Simulation summary

compound, space group, system, theory, lowest optical phonon at the zone centre (negative if imaginary) [cm⁻¹]
Hf₂ZrSnO₈, "Amm2, #38", -, SevenNet-0 (machine-learned potential), -43.30
PtSe2, -, "sheet, +1% uniaxial strain in its plane, at right angles to a shortest lattice vector", GFN1-xTB (tight binding), 145.1